Calculated properties

c-BAs, boron vacancy defect neighboring an arsenic-on-boron antisite, lowest-energy configuration for each charge state | r²SCAN (remark: not checked against measurements) | transition level above valence band (0/-1) 0.53 eV | pressure coefficient of the transition level's height above the valence band (0/-1) -3 meV/GPa | pressure coefficient of the transition level's depth below the conduction band (0/-1) -4 meV/GPa
MgAl2O4 spinel, substitutional barium on the aluminum site | HSE (remark: a lower state may be missing; the host's gap may be too narrow; not checked against measurements) | transition level above valence band (+2/+1) 0.31 eV | transition level below conduction band (+2/+1) 6.87 eV | transition level above valence band (+1/0) 1.07 eV | transition level below conduction band (+1/0) 6.11 eV | transition level above valence band (0/-1) 1.59 eV | transition level below conduction band (0/-1) 5.59 eV
ferroelectric LiNbO3 (R3c), substitutional potassium on the niobium site | r²SCAN with HSE06 band edges (remark: the host's gap is unsure; the carriers probably lie mostly on the host's atoms) | transition level above valence band (+4/+2) 1.42 eV | transition level below conduction band (+4/+2) 3.61 eV | transition level above valence band (+2/0) 1.70 eV | transition level below conduction band (+2/0) 3.33 eV | transition level above valence band (0/-2) 1.93 eV | transition level below conduction band (0/-2) 3.10 eV
ferroelectric orthorhombic HfO2, substitutional carbon on the oxygen site, 3-fold Hf-coordinated O site, mean distance 2.10 Å, total magnetic moment 0 μB for q = 0 and 1 μB for q = -1, metastable configuration for q = -1 | r²SCAN (remark: this method missed its lab check) | transition level above valence band (0/-1) 2.15 eV | transition level below conduction band (0/-1) 2.79 eV
1T-HfS2 (P-3m1), Bi on S's site | G0W0@r²SCAN + r²SCAN+rVV10 relaxation energies (remark: spin-orbit coupling matters here, and is left out; a charge may not be stable; not converged with the cell's size; not checked against measurements) | transition level above valence band (+4/+3) 0.43 eV | transition level above valence band (0/-1) 1.55 eV
stibnite (Sb2S3), substitutional tin on the antimony site, Wyckoff position 4c, coordinated by 5 S at an average distance of 2.70 Å | DD-RSH-CAM (remark: this method missed its lab check) | transition level above valence band (+1/-1) 0.66 eV | transition level below conduction band (+1/-1) 1.16 eV
B1 PbS, interstitial phosphorus | r²SCAN+rVV10 with HSE06 band edges (remark: a lower state may be missing; spin-orbit coupling matters here, and is left out; this method missed its lab check) | transition level above valence band (+3/-1) 0.39 eV | transition level below conduction band (+3/-1) 0.42 eV
monoclinic Ga2O3, interstitial hydrogen neighboring substitutional iron on the gallium site, lowest-energy configuration for each charge state | HSE (remark: not checked against measurements) | transition level above valence band (+1/0) 3.07 eV | pressure coefficient of the transition level's height above the valence band (+1/0) 11 meV/GPa | pressure coefficient of the transition level's depth below the conduction band (+1/0) 36 meV/GPa
4H-SiC, interstitial hydrogen neighboring substitutional gallium on the silicon site, at the k site of Si, total magnetic moment 1 μ_B for q = -1 and 0 μ_B for q = -2 | DD-r²SCAN (remark: one charge is never the lowest (negative U); the pair isn't bound at some charges) | transition level above valence band (-1/-2) 1.75 eV | transition level below conduction band (-1/-2) 1.75 eV
InAlP2 (P-4m2), substitutional bismuth on the phosphorus site | HSE (remark: not converged with the cell's size; spin-orbit coupling matters here, and is left out) | transition level above valence band (+1/0) 0.21 eV | transition level below conduction band (+1/0) 2.06 eV
hafnon (HfSiO4), substitutional tantalum on the silicon site | r²SCAN with HSE06 band edges (remark: spin-orbit coupling matters here, and is left out; less sure for a partly filled d or f shell; an unsure finite-size correction; the host's gap may be too narrow; this method missed its lab check) | transition level above valence band (-2/-4) 6.32 eV | transition level below conduction band (-2/-4) 0.92 eV
Pb2ZrTiO6 (R3m), interstitial chromium | r²SCAN with HSE06 band edges (remark: a lower state may be missing; less sure for a partly filled d or f shell; the host's gap is unsure) | transition level above valence band (+2/+1) 3.21 eV | transition level below conduction band (+2/+1) 0.67 eV
beta-Si3N4 (P63/m), B on Si's site next to C on N's site, on the N site with 3 Si neighbours at a mean 1.74 Å, net spin 1 μB at charge -1 and 0 μB at charge -2, in a metastable form at charge -1 | HISS (remark: the pair isn't bound at some charges; this method missed its lab check) | transition level above valence band (-1/-2) 3.72 eV | transition level below conduction band (-1/-2) 2.90 eV
interstitially incorporated In in amorphous Zn2SiO4, average of the lowest-energy sites of the cells | r²SCAN (remark: not checked against measurements; a learned potential made the glass; a charge between them is left out, as it didn't stay on the guest) | transition level above valence band (+3/+1) 1.75 eV
antimonselite (Sb2Se3), interstitial molybdenum | HSE (remark: a lower state may be missing; less sure for a partly filled d or f shell; a charge may not be stable; an unsure finite-size correction; this method missed its lab check) | transition level above valence band (+6/+5) 0.04 eV | transition level below conduction band (+6/+5) 1.41 eV
zinc-blende InP (F-43m), Ru on In's site, in its lowest form at each charge | HSE | transition level above valence band (+1/0) 0.86 eV | pressure coefficient of the transition level's height above the valence band (+1/0) -8 meV/GPa | pressure coefficient of the transition level's depth below the conduction band (+1/0) 96 meV/GPa